Relaxed structures from a DFT study of these cases:
- Si on Ga's site with added H near the interface of Al2O3 on Al0.25Ga0.75N(0001)
- Si on Ga's site near the interface of Al2O3 on Al0.25Ga0.75N(0001)

They can include metastable forms and reference structures, such as a clean host or a free molecule. Learned potentials proposed many of the starting structures, and made any amorphous part.

A periodic cell (Al71Ga55H4N75O79Si, net moment 1 μB), relaxed in r2SCAN:
285
Lattice="11.4785 0 0 -0.4415 11.47 0 -0.3357 -0.4538 23.5157" pbc="T T T"
N 3.49 0.885 0.012
N 5.574 3.178 0.035
N 2.525 4 0.121
N 10.946 4.796 0.113
N 7.839 5.495 0.064
N 0.798 10.092 0.059
N 0.352 1.682 0.198
N 8.719 2.398 0.15
N 4.708 6.291 0.204
N 6.916 8.593 0.185
N 6.533 0.163 0.318
N 1.732 7.08 0.276
N 10.036 7.845 0.327
N 3.944 9.329 0.256
N 9.111 10.923 0.33
Al 5.171 1.459 0.725
Ga 2.178 2.178 0.721
Ga 10.471 3.007 0.749
Ga 7.344 3.72 0.687
Ga 4.319 4.463 0.766
Ga 1.216 5.254 0.806
Ga 9.565 5.998 0.806
Ga 6.536 6.763 0.783
Al 3.482 7.573 0.846
Ga 0.353 8.354 0.847
Ga 2.561 10.625 0.759
Ga 10.954 11.339 0.81
Al 8.28 0.72 0.882
Ga 8.661 9.094 0.898
Al 5.662 9.836 0.861
N 5.166 1.391 2.672
N 2.148 2.166 2.699
N 10.51 2.971 2.706
N 7.392 3.727 2.69
N 4.31 4.489 2.726
N 6.518 6.799 2.744
N 3.389 7.558 2.736
N 2.545 10.667 2.724
N 8.236 0.681 2.763
N 1.231 5.305 2.763
N 9.604 6.012 2.763
N 0.39 8.307 2.791
N 8.717 9.092 2.816
N 5.657 9.89 2.751
N 10.942 11.369 2.758
Al 6.496 0.183 3.339
Al 3.438 0.931 3.335
Ga 5.633 3.192 3.319
Ga 2.542 3.974 3.339
Ga 3.864 9.363 3.346
Ga 0.36 1.7 3.352
Ga 8.73 2.474 3.353
Ga 10.941 4.747 3.381
Ga 7.827 5.501 3.361
Ga 4.745 6.281 3.351
Al 1.675 7.046 3.376
Ga 10.063 7.806 3.361
Ga 6.949 8.579 3.41
Ga 0.803 10.113 3.398
Ga 9.157 10.888 3.398
N 6.519 0.175 5.242
N 3.401 0.89 5.256
N 0.306 1.724 5.316
N 8.782 2.47 5.317
N 5.644 3.212 5.282
N 2.54 3.975 5.295
N 7.815 5.547 5.33
N 4.79 6.315 5.313
N 1.651 7.041 5.285
N 10.032 7.836 5.314
N 3.839 9.385 5.302
N 10.914 4.714 5.357
N 6.998 8.56 5.376
N 0.819 10.116 5.359
N 9.167 10.822 5.366
Ga 8.281 0.675 5.924
Ga 5.173 1.427 5.901
Ga 2.096 2.19 5.942
Al 10.498 2.959 5.947
Ga 7.415 3.728 5.916
Ga 4.316 4.503 5.887
Ga 1.222 5.25 5.946
Ga 9.606 6.043 5.914
Al 6.522 6.803 5.909
Ga 3.423 7.582 5.913
Ga 0.325 8.32 5.928
Al 8.747 9.066 5.928
Ga 5.632 9.867 5.913
Al 2.549 10.627 5.924
Ga 11.386 -0.078 5.958
N 4.269 4.493 7.832
N 6.522 6.804 7.798
N 2.553 10.587 7.828
N -0.057 -0.043 7.921
N 8.296 0.683 7.889
N 5.164 1.44 7.856
N 2.058 2.226 7.925
N 10.492 2.929 7.863
N 7.46 3.713 7.876
N 1.251 5.224 7.926
N 9.653 6.164 7.912
N 3.402 7.628 7.871
N 0.2 8.272 7.934
N 8.864 8.981 7.877
N 5.602 9.863 7.867
Ga 5.633 3.237 8.44
Ga 4.739 6.296 8.415
Ga 6.961 8.594 8.447
Ga 6.504 0.188 8.509
Ga 3.393 0.916 8.514
Al 0.332 1.702 8.545
Al 8.753 2.442 8.468
Al 2.575 3.963 8.481
Ga 10.918 4.737 8.512
Ga 7.834 5.539 8.475
Ga 1.66 7.039 8.514
Si 10.059 7.794 8.504
Al 3.857 9.373 8.475
Ga 0.791 10.101 8.545
Ga 9.215 10.883 8.51
N 4.763 6.279 10.334
N 10.058 7.768 10.287
N 8.779 2.462 10.351
N 5.607 3.269 10.378
N 2.659 3.976 10.391
N 7.812 5.538 10.416
N 6.937 8.694 10.373
N 3.857 9.414 10.37
N 9.218 10.883 10.446
N 6.464 0.203 10.47
N 3.368 0.884 10.485
N 0.302 1.686 10.494
N 10.874 4.702 10.478
N 1.689 7.026 10.479
N 0.848 10.043 10.502
Ga 7.407 3.71 10.919
Ga 1.242 5.192 10.893
Ga 5.123 1.512 11.034
Al 10.458 2.929 11.049
Al 4.385 4.56 10.989
Ga 6.495 6.859 10.964
Ga 3.493 7.598 10.978
Ga 8.738 9.113 10.972
Al 5.594 9.91 10.995
Ga 8.279 0.683 11.07
Ga 2.087 2.226 11.07
Ga 0.345 8.258 11.124
Al 2.556 10.597 11.118
Ga -0.058 -0.176 11.193
Ga 9.539 6 11.159
H 8.324 0.675 12.603
O 4.751 4.768 12.747
O 1.172 4.983 12.72
O 6.6 7.34 12.725
O 5.341 9.904 12.734
O 7.342 3.365 12.753
O 3.875 7.478 12.78
O 9.097 8.922 12.774
O 4.737 2.027 12.854
O 10.411 2.974 12.872
O 2.592 10.777 12.912
O 1.872 2.418 12.993
O 9.015 6.112 12.987
O 0.217 7.862 13.011
O -0.242 10.722 12.989
Al 8.161 7.644 13.548
Al 5.695 3.391 13.628
Al 8.766 2.849 13.749
Al 0.519 3.558 13.67
Al 5.322 8.29 13.699
Al 3.991 6.029 13.803
Al 0.839 6.371 13.772
Al 4.171 10.736 13.837
Al 10.58 9.185 13.94
Al 3.321 2.17 13.992
Al 1.145 11.152 14.186
O 8.692 1.281 14.623
O -0.359 5.351 14.591
O 2.404 6.176 14.65
O 6.973 8.563 14.745
O 5.553 0.401 14.82
O 4.144 3.551 14.84
Al 9.34 5.702 14.789
O 5.106 6.774 14.917
O 4.248 9.305 14.87
O 3.104 0.688 14.997
O 9.607 7.603 14.971
O 0.444 0.794 15.062
O 6.688 2.915 15.088
O 9.033 3.952 15.05
O 0.748 9.635 15.109
O 9.467 10.191 15.09
Al 10.169 0.443 15.256
Al 7.05 1.09 15.441
O 0.864 3.352 15.401
O 7.528 5.852 15.507
Al 8.003 9.546 15.842
Al 6.515 7.233 16.007
Al 7.502 4.142 16.179
Al -0.113 4.742 16.329
Al 4.517 0.758 16.359
Al 2.354 6.356 16.421
O 7.275 11.014 16.415
Al 0.556 1.927 16.554
Al 4.352 3.873 16.584
Al 4.033 9.033 16.561
O 2.517 8.105 16.731
O 10.31 1.28 16.779
O 9.747 5.694 16.808
Al 0.991 9.115 16.769
O 0.736 6.15 16.874
Al 9.654 7.475 16.904
O 6.155 1.344 17.042
O 7.991 8.166 16.971
O 3.818 2.275 17.127
O 5.934 4.433 17.225
O 5.317 7.949 17.22
O 3.267 5.122 17.287
O 10.803 8.79 17.291
O 3.956 10.665 17.299
O -0.207 3.411 17.547
O 8.49 3.706 17.663
Al 7.164 0.293 17.939
O 1.515 1.323 17.988
Al 9.612 2.387 17.95
O 1.567 9.81 18.357
Al 9.078 5.252 18.554
O 8.487 1.114 18.655
Al 3.268 2.238 18.809
O 9.726 7.123 18.855
Al 5.067 7.583 18.942
Al 10.273 9.211 18.971
Al 1.52 -0.082 19.098
Al 5.889 4.549 19.051
O 5.9 10.71 19.093
O 2.103 3.595 19.202
Al 2.923 5.224 19.243
O 8.676 10.022 19.2
Al 4.084 10.573 19.218
O -0.635 10.925 19.178
Al 0.276 3.369 19.334
O 4.646 5.921 19.3
O 3.741 8.733 19.256
O 1.685 6.565 19.355
O 3.399 0.53 19.468
O 10.56 2.064 19.479
O 4.787 3.193 19.523
O 10.641 4.848 19.487
Al 1.944 8.37 19.522
Al 9.846 0.395 19.565
O 7.527 5.128 19.57
Al -0.183 6.577 19.69
Al 7.106 9.605 19.725
O 6.495 8.011 19.804
O 0.117 8.432 19.947
O 1.58 -0.344 21.015
O 6.707 1.991 21.213
O 0.541 3.531 21.215
O 3.037 5.039 21.172
O 3.98 10.529 21.19
O 9.288 0.526 21.29
O 2.044 8.588 21.343
O 3.397 2.206 21.424
Al 5.22 2.851 21.414
O 5.786 4.677 21.416
Al 3.178 0.378 21.548
O 8.927 3.765 21.468
Al 7.583 5.046 21.51
O 10.812 6.289 21.454
O 7.229 9.675 21.496
O 8.013 6.842 21.603
O 4.815 7.557 21.594
O 10.014 9.196 21.616
Al 0.468 9.519 21.625
Al 10.585 4.465 21.713
Al 8.325 2.036 21.768
Al 2.232 3.556 21.755
Al 6.618 7.991 21.755
Al 4.461 5.811 21.852
Al 3.665 8.921 21.907
Al 9.622 7.459 22.015
Al 8.742 10.395 22.028
H 0.009 1.203 22.691
H 6.227 -0.309 22.807
H 1.363 6.645 22.77

A periodic cell (Al71Ga55H4N75O79Si, charge +1), relaxed in r2SCAN:
285
Lattice="11.4785 0 0 -0.4415 11.47 0 -0.3357 -0.4538 23.5157" pbc="T T T"
N 3.487 0.887 0.021
N 5.574 3.179 0.05
N 2.524 4.002 0.127
N 10.944 4.796 0.118
N 7.837 5.496 0.075
N 0.797 10.093 0.068
N 0.35 1.683 0.207
N 8.718 2.4 0.159
N 4.706 6.292 0.213
N 6.915 8.593 0.193
N 6.531 0.164 0.326
N 1.729 7.081 0.284
N 10.034 7.844 0.335
N 3.941 9.329 0.261
N 9.11 10.923 0.337
Al 5.169 1.459 0.729
Ga 2.177 2.18 0.722
Ga 7.343 3.721 0.689
Ga 10.469 3.009 0.751
Ga 4.318 4.464 0.769
Ga 1.214 5.254 0.807
Ga 9.564 5.998 0.808
Ga 6.535 6.764 0.785
Al 3.48 7.574 0.849
Ga 0.351 8.354 0.849
Ga 2.56 10.625 0.761
Ga 10.951 11.339 0.811
Al 8.279 0.72 0.885
Ga 8.659 9.095 0.899
Al 5.659 9.836 0.863
N 5.164 1.392 2.68
N 2.145 2.168 2.705
N 10.508 2.972 2.713
N 7.392 3.727 2.699
N 4.308 4.49 2.734
N 3.387 7.559 2.742
N 2.543 10.667 2.731
N 8.235 0.681 2.77
N 1.229 5.305 2.769
N 9.603 6.012 2.769
N 6.517 6.799 2.751
N 0.387 8.307 2.797
N 8.716 9.092 2.821
N 5.655 9.89 2.756
N 10.94 11.37 2.764
Al 6.495 0.184 3.341
Al 3.436 0.932 3.336
Ga 5.631 3.192 3.318
Ga 2.54 3.974 3.339
Ga 3.862 9.364 3.346
Ga 0.359 1.7 3.352
Ga 8.728 2.474 3.354
Ga 10.94 4.748 3.381
Ga 7.826 5.501 3.36
Ga 4.743 6.282 3.35
Al 1.672 7.046 3.377
Ga 10.062 7.807 3.36
Ga 6.947 8.58 3.41
Ga 0.801 10.113 3.398
Ga 9.155 10.888 3.397
N 6.516 0.177 5.246
N 3.398 0.892 5.26
N 0.305 1.724 5.318
N 8.78 2.471 5.321
N 5.641 3.213 5.285
N 2.536 3.976 5.299
N 7.814 5.547 5.332
N 4.786 6.316 5.315
N 1.649 7.041 5.29
N 10.03 7.836 5.316
N 3.837 9.386 5.305
N 10.913 4.715 5.36
N 6.996 8.562 5.378
N 0.816 10.115 5.361
N 9.166 10.824 5.368
Ga 8.279 0.675 5.922
Ga 5.17 1.428 5.899
Ga 2.094 2.19 5.941
Al 10.497 2.96 5.947
Ga 7.413 3.729 5.913
Ga 4.314 4.504 5.885
Ga 1.219 5.25 5.945
Ga 9.604 6.044 5.91
Al 6.52 6.804 5.906
Ga 3.421 7.582 5.91
Ga 0.322 8.321 5.925
Al 8.745 9.067 5.927
Ga 5.63 9.868 5.91
Al 2.546 10.628 5.923
Ga 11.385 -0.077 5.955
N 4.268 4.493 7.829
N 6.521 6.804 7.796
N 2.55 10.588 7.828
N -0.059 -0.044 7.918
N 8.295 0.683 7.888
N 5.162 1.44 7.854
N 2.056 2.226 7.922
N 10.493 2.931 7.864
N 7.457 3.713 7.873
N 1.247 5.225 7.925
N 9.65 6.164 7.91
N 3.399 7.626 7.868
N 0.199 8.272 7.931
N 8.863 8.98 7.876
N 5.601 9.863 7.864
Ga 5.63 3.237 8.437
Ga 4.738 6.295 8.412
Ga 6.959 8.593 8.446
Ga 6.502 0.188 8.507
Ga 3.391 0.918 8.512
Al 0.331 1.701 8.545
Al 8.751 2.443 8.466
Al 2.574 3.964 8.478
Ga 10.914 4.739 8.51
Ga 7.83 5.539 8.471
Ga 1.659 7.04 8.509
Si 10.057 7.794 8.502
Al 3.855 9.373 8.473
Ga 0.789 10.102 8.542
Ga 9.214 10.883 8.508
N 8.777 2.463 10.347
N 4.761 6.279 10.329
N 10.057 7.766 10.283
N 5.604 3.271 10.371
N 2.653 3.978 10.386
N 7.809 5.538 10.409
N 6.936 8.695 10.368
N 3.854 9.413 10.365
N 9.215 10.883 10.441
N 6.46 0.205 10.464
N 3.365 0.887 10.479
N 0.301 1.685 10.491
N 10.872 4.706 10.472
N 1.687 7.029 10.47
N 0.844 10.043 10.495
Ga 7.403 3.71 10.917
Ga 1.241 5.196 10.89
Ga 5.121 1.514 11.032
Al 10.456 2.93 11.049
Al 4.383 4.56 10.987
Ga 6.492 6.859 10.964
Ga 3.493 7.6 10.976
Ga 8.735 9.114 10.972
Al 5.591 9.91 10.994
Ga 8.275 0.684 11.07
Ga 2.085 2.228 11.073
Ga 0.343 8.259 11.119
Al 2.553 10.597 11.113
Ga -0.062 -0.176 11.192
Ga 9.535 6.001 11.153
H 8.322 0.666 12.602
O 7.34 3.363 12.745
O 4.75 4.769 12.742
O 1.174 4.989 12.712
O 6.602 7.343 12.72
O 5.334 9.909 12.73
O 4.732 2.027 12.844
O 3.875 7.479 12.773
O 9.1 8.92 12.766
O 10.408 2.979 12.866
O 2.588 10.773 12.903
O 1.87 2.424 12.986
O 9.023 6.112 12.974
O 0.22 7.859 12.995
O -0.243 10.723 12.98
Al 8.164 7.642 13.549
Al 5.693 3.389 13.628
Al 8.761 2.849 13.75
Al 0.512 3.571 13.672
Al 5.323 8.296 13.7
Al 3.994 6.032 13.8
Al 0.842 6.374 13.772
Al 4.164 10.742 13.84
Al 10.58 9.182 13.942
Al 3.318 2.169 13.989
Al 1.144 11.147 14.185
O 8.694 1.278 14.615
O -0.354 5.342 14.58
O 2.408 6.177 14.644
O 6.976 8.566 14.739
O 5.556 0.405 14.816
O 4.147 3.547 14.834
Al 9.345 5.701 14.786
O 5.109 6.778 14.911
O 4.247 9.308 14.867
O 3.11 0.678 14.983
O 9.036 3.953 15.046
O 9.615 7.601 14.96
O 0.447 0.79 15.062
O 6.696 2.915 15.08
O 0.742 9.624 15.099
O 9.467 10.191 15.085
Al 10.17 0.443 15.257
Al 7.054 1.089 15.44
O 0.868 3.351 15.399
O 7.532 5.855 15.492
Al 8.003 9.549 15.841
Al 6.518 7.234 16.004
Al 7.505 4.145 16.174
Al -0.109 4.744 16.328
Al 4.524 0.759 16.359
Al 2.358 6.36 16.417
O 7.278 11.017 16.416
Al 0.557 1.929 16.555
Al 4.35 3.874 16.58
Al 4.036 9.036 16.561
O 2.52 8.108 16.727
O 10.311 1.286 16.776
O 9.749 5.693 16.8
Al 0.99 9.111 16.765
O 0.734 6.163 16.854
Al 9.657 7.474 16.903
O 6.159 1.347 17.04
O 7.994 8.163 16.963
O 3.818 2.274 17.12
O 5.934 4.437 17.215
O 5.319 7.95 17.218
O 3.264 5.121 17.284
O 10.801 8.793 17.288
O 3.958 10.668 17.299
O -0.202 3.416 17.548
O 8.491 3.709 17.66
Al 7.165 0.297 17.941
O 1.519 1.326 17.988
Al 9.612 2.389 17.952
O 1.564 9.809 18.355
Al 9.078 5.252 18.555
O 8.488 1.116 18.658
Al 3.262 2.236 18.801
O 9.725 7.117 18.85
Al 5.067 7.585 18.941
Al 5.887 4.55 19.041
Al 10.275 9.219 18.968
Al 1.521 -0.081 19.098
O 5.9 10.713 19.095
O 2.104 3.596 19.208
Al 2.922 5.226 19.244
O 8.677 10.022 19.21
Al 4.085 10.575 19.22
O -0.635 10.93 19.178
Al 0.277 3.37 19.337
O 4.646 5.921 19.299
O 3.74 8.734 19.26
O 1.68 6.566 19.352
O 3.397 0.531 19.473
O 10.56 2.067 19.481
O 4.787 3.193 19.52
O 10.639 4.847 19.495
Al 1.941 8.37 19.523
Al 9.846 0.399 19.57
O 7.523 5.126 19.571
Al -0.187 6.579 19.694
Al 7.104 9.608 19.73
O 6.492 8.014 19.809
O 0.112 8.435 19.949
O 1.578 -0.343 21.02
O 6.703 1.989 21.225
O 0.541 3.53 21.221
O 3.035 5.043 21.177
O 3.979 10.53 21.197
O 9.29 0.529 21.297
O 2.04 8.586 21.347
O 3.401 2.208 21.434
Al 5.217 2.853 21.406
O 5.784 4.676 21.427
Al 3.177 0.379 21.548
O 8.923 3.767 21.476
Al 7.58 5.046 21.507
O 10.81 6.29 21.461
O 7.228 9.676 21.503
O 8.01 6.841 21.61
O 4.814 7.557 21.603
O 10.015 9.197 21.629
Al 0.466 9.519 21.627
Al 10.583 4.465 21.712
Al 8.323 2.036 21.772
Al 2.232 3.558 21.756
Al 6.615 7.991 21.756
Al 4.46 5.812 21.857
Al 3.662 8.921 21.907
Al 9.62 7.459 22.02
Al 8.741 10.396 22.031
H 0.007 1.205 22.701
H 6.225 -0.308 22.815
H 1.36 6.648 22.778

A periodic cell (Al71Ga55H4N75O79Si, charge +2, net moment 1 μB), relaxed in r2SCAN:
285
Lattice="11.4785 0 0 -0.4415 11.47 0 -0.3357 -0.4538 23.5157" pbc="T T T"
N 3.501 0.891 0.024
N 2.534 3.999 0.124
N 10.941 4.787 0.104
N 7.838 5.492 0.079
N 0.797 10.093 0.061
N 0.364 1.678 0.207
N 8.725 2.394 0.181
N 4.705 6.29 0.215
N 6.919 8.581 0.191
N 6.538 0.144 0.343
N 1.731 7.078 0.276
N 10.035 7.844 0.324
N 3.946 9.331 0.253
N 9.112 10.922 0.338
N 5.61 3.162 0.473
Ga 2.184 2.175 0.739
Al 5.158 1.358 0.82
Ga 10.489 3 0.758
Ga 7.443 3.743 0.779
Ga 4.268 4.518 0.83
Ga 1.205 5.255 0.802
Ga 9.575 6.005 0.806
Ga 6.541 6.762 0.798
Al 3.477 7.582 0.849
Ga 0.35 8.353 0.844
Ga 2.555 10.616 0.759
Ga 10.953 11.334 0.816
Al 8.285 0.709 0.906
Ga 8.663 9.091 0.902
Al 5.667 9.814 0.872
N 5.165 1.363 2.733
N 2.154 2.163 2.712
N 10.517 2.966 2.716
N 3.391 7.556 2.739
N 2.545 10.663 2.727
N 8.24 0.674 2.784
N 7.415 3.726 2.753
N 4.306 4.491 2.772
N 1.232 5.299 2.761
N 9.609 6.009 2.765
N 6.521 6.791 2.757
N 0.391 8.302 2.789
N 8.721 9.086 2.821
N 5.66 9.879 2.762
N 10.945 11.365 2.764
Ga 5.638 3.184 3.344
Al 6.51 0.161 3.373
Al 3.427 0.918 3.366
Ga 0.364 1.692 3.362
Ga 8.749 2.458 3.384
Ga 2.53 3.968 3.362
Ga 10.943 4.745 3.388
Ga 7.84 5.512 3.389
Ga 4.748 6.293 3.374
Al 1.675 7.042 3.377
Ga 10.069 7.803 3.365
Ga 6.955 8.574 3.421
Ga 3.865 9.36 3.355
Ga 0.804 10.105 3.402
Ga 9.164 10.878 3.408
N 6.525 0.167 5.264
N 3.398 0.886 5.275
N 0.31 1.719 5.322
N 8.788 2.463 5.337
N 5.646 3.208 5.297
N 2.537 3.971 5.309
N 7.822 5.546 5.346
N 4.792 6.314 5.325
N 1.652 7.036 5.286
N 10.035 7.832 5.316
N 3.84 9.382 5.307
N 10.917 4.711 5.361
N 7.002 8.556 5.382
N 0.82 10.11 5.361
N 9.173 10.817 5.372
Ga 8.288 0.666 5.938
Ga 5.175 1.419 5.912
Ga 7.42 3.725 5.925
Ga 4.317 4.501 5.895
Ga 9.613 6.042 5.923
Al 6.526 6.802 5.92
Ga 3.421 7.58 5.918
Ga 0.327 8.316 5.93
Al 8.751 9.061 5.935
Ga 5.634 9.858 5.924
Al 2.548 10.62 5.934
Ga 11.391 -0.083 5.962
Ga 2.096 2.185 5.956
Al 10.506 2.957 5.958
Ga 1.222 5.25 5.954
N 4.272 4.49 7.833
N 6.526 6.802 7.803
N 2.553 10.582 7.833
N -0.055 -0.048 7.92
N 8.302 0.677 7.895
N 5.167 1.435 7.86
N 2.061 2.222 7.928
N 10.5 2.928 7.869
N 7.464 3.71 7.877
N 1.251 5.223 7.927
N 9.657 6.161 7.914
N 3.401 7.623 7.868
N 0.203 8.269 7.931
N 8.868 8.977 7.88
N 5.605 9.857 7.87
Ga 5.636 3.233 8.439
Ga 4.741 6.294 8.414
Ga 6.508 0.182 8.512
Ga 3.396 0.913 8.515
Al 0.336 1.696 8.55
Al 8.758 2.439 8.471
Al 2.578 3.961 8.481
Ga 10.92 4.736 8.515
Ga 7.835 5.537 8.475
Ga 1.663 7.038 8.514
Si 10.062 7.792 8.505
Ga 6.965 8.59 8.454
Al 3.859 9.368 8.477
Ga 0.791 10.098 8.545
Ga 9.219 10.878 8.515
N 8.785 2.46 10.348
N 4.764 6.28 10.326
N 10.062 7.767 10.284
N 5.611 3.268 10.369
N 2.658 3.975 10.386
N 7.814 5.538 10.41
N 6.941 8.691 10.373
N 3.857 9.409 10.364
N 9.219 10.881 10.445
N 6.467 0.2 10.466
N 3.37 0.883 10.479
N 0.307 1.681 10.492
N 10.879 4.705 10.474
N 1.69 7.027 10.471
N 0.844 10.041 10.493
Ga 7.411 3.709 10.909
Ga 1.248 5.195 10.89
Ga 5.129 1.51 11.024
Al 10.464 2.929 11.044
Al 4.389 4.56 10.978
Ga 6.494 6.855 10.964
Ga 3.495 7.597 10.976
Ga 8.738 9.112 10.975
Al 5.593 9.906 10.993
Ga 8.28 0.682 11.072
Ga 2.091 2.224 11.066
Ga 9.542 6.003 11.146
Ga 0.347 8.259 11.119
Al 2.555 10.592 11.105
Ga -0.059 -0.179 11.193
H 8.329 0.671 12.604
O 7.355 3.367 12.737
O 4.771 4.777 12.725
O 1.186 4.99 12.714
O 6.594 7.339 12.72
O 5.329 9.904 12.726
O 4.744 2.025 12.835
O 3.868 7.471 12.774
O 9.094 8.92 12.771
O 10.422 2.981 12.862
O 2.579 10.762 12.891
O 1.873 2.419 12.983
O 9.034 6.125 12.964
O 0.224 7.864 12.993
O -0.249 10.722 12.984
Al 8.152 7.642 13.545
Al 5.704 3.396 13.601
Al 8.779 2.851 13.732
Al 0.526 3.568 13.662
Al 5.313 8.295 13.693
Al 3.997 6.021 13.797
Al 0.854 6.382 13.763
Al 4.154 10.742 13.826
Al 10.573 9.176 13.941
Al 3.328 2.166 13.969
Al 1.142 11.141 14.174
O 8.702 1.289 14.613
O -0.342 5.364 14.585
O 2.41 6.181 14.65
O 6.969 8.573 14.736
O 5.572 0.396 14.797
O 4.139 3.572 14.792
Al 9.363 5.718 14.757
O 5.104 6.776 14.912
O 4.233 9.31 14.86
O 3.125 0.663 14.953
O 9.053 3.964 15.027
O 9.634 7.613 14.959
O 0.445 0.787 15.066
O 6.696 2.923 15.065
O 0.744 9.629 15.105
O 9.464 10.189 15.087
Al 10.165 0.438 15.253
Al 7.059 1.1 15.423
O 0.854 3.353 15.397
O 7.558 5.883 15.44
Al 7.997 9.553 15.835
Al 6.518 7.237 15.988
Al 7.529 4.168 16.118
Al 4.537 0.744 16.315
Al -0.115 4.749 16.323
Al 2.351 6.363 16.417
O 7.283 11.028 16.412
Al 0.528 1.933 16.531
Al 4.351 3.886 16.527
Al 4.028 9.038 16.549
O 2.512 8.111 16.745
O 10.298 1.28 16.782
O 9.747 5.702 16.806
Al 0.987 9.125 16.771
O 0.739 6.145 16.887
Al 9.66 7.486 16.888
O 6.149 1.354 17.024
O 3.798 2.272 17.02
O 7.994 8.165 16.958
O 5.939 4.512 17.104
O 5.321 7.967 17.209
O 3.264 5.111 17.275
O 10.802 8.8 17.303
O 3.946 10.675 17.291
O -0.213 3.414 17.547
O 8.472 3.722 17.644
Al 7.159 0.304 17.925
Al 9.595 2.398 17.947
O 1.518 1.314 17.97
O 1.567 9.826 18.367
Al 9.074 5.268 18.542
Al 3.105 2.184 18.62
O 8.46 1.142 18.672
Al 5.903 4.641 18.887
O 9.722 7.123 18.861
Al 5.066 7.615 18.929
Al 10.259 9.214 18.981
Al 1.502 -0.089 19.125
O 5.889 10.737 19.094
O 2.098 3.58 19.187
Al 2.928 5.222 19.211
O 8.663 10.041 19.209
Al 4.071 10.593 19.202
O -0.647 10.933 19.211
O 4.814 3.252 19.317
Al 0.26 3.379 19.336
O 4.655 5.944 19.267
O 3.739 8.75 19.264
O 1.685 6.562 19.358
O 3.397 0.582 19.471
O 10.556 2.066 19.477
O 10.621 4.842 19.509
Al 1.943 8.37 19.521
Al 9.823 0.406 19.573
O 7.499 5.136 19.553
Al -0.185 6.582 19.694
Al 7.089 9.629 19.734
O 6.488 8.03 19.808
O 0.115 8.438 19.953
O 1.6 -0.317 21.031
Al 5.193 2.896 21.009
O 3.053 5.032 21.142
O 0.558 3.532 21.217
O 3.984 10.543 21.183
O 9.238 0.54 21.298
O 2.044 8.599 21.343
O 6.602 1.993 21.372
O 3.531 2.261 21.479
O 8.892 3.749 21.467
O 5.751 4.617 21.455
Al 7.556 5.032 21.507
O 10.805 6.286 21.459
O 7.215 9.68 21.509
Al 3.218 0.402 21.552
O 7.997 6.824 21.607
O 4.814 7.544 21.602
O 10.004 9.2 21.618
Al 0.469 9.528 21.623
Al 10.573 4.457 21.693
Al 8.281 2.035 21.805
Al 2.256 3.565 21.755
Al 6.613 7.989 21.752
Al 4.456 5.802 21.861
Al 3.668 8.927 21.895
Al 9.612 7.456 22.008
Al 8.73 10.398 22.033
H 0.025 1.202 22.701
H 6.214 -0.312 22.832
H 1.358 6.648 22.771
